DFT results

HfSn2O6 in P-31m by DFT-r2SCAN → total (electronic + ionic) dielectric constant 16.0
AgRuAu2 in I-4m2 by DFT-PBEsol → vL (polycrystal) 3.943 km/s, polycrystalline transverse sound velocity 1.779 km/s, Debye temperature from elastic constants 236.6 K
chalcopyrite ZnSiP2 in I-42d, +2% biaxial strain in the (100) plane by DFT-PBEsol → total energy per atom referenced to zero strain 6.345 meV/atom, average in-plane stress (σxx + σyy)/2 (tensile > 0) 2.835 GPa
Ti6InSn in P-6m2 by DFT-PBEsol → atomic volume 17.4 Å³ per atom